DFT results

compound & case & method & remark & unrelaxed removal energy of neutral SiH (all atoms fixed) [eV] \\
\hline
hydrogen-terminated silicon (100) in the 2×1 reconstruction (one H at each end of every dimer) & recoil ejection of SiH from the surface, kick 25° from the outward normal at a random open azimuth to the group SiH as a whole, which has 3 Si-Si bonds to the surface and whose Si lies 1.39 Å below the highest atom, 1.18 nm² cell at 0 K & PBEsol on r²SCAN geometries & the same calculation in r2SCAN missed its lab check on differences between elements' cohesive energies & 7.16 \\